Calculated properties

## orthorhombic intermetallic Na2CaMgBi2 in Pmc21
r2SCAN+rVV10 results
mean Bader charge (Na): 0.80 e
mean Bader charge (Ca): 1.39 e
mean Bader charge (Mg): 1.46 e
mean Bader charge (Bi): -2.23 e